One Ar atom in amorphous SiO2 of low density (at one cell's lowest site, centred 3.35 Å from the nearest atom of the undisturbed glass, closest contact Ar to O 3.36 Å, at rest) was studied in r²SCAN+rVV10 (remark: the glass is a bond-switching model), where its highest harmonic frequency of the guest (host atoms fixed) equals 60 cm^-1.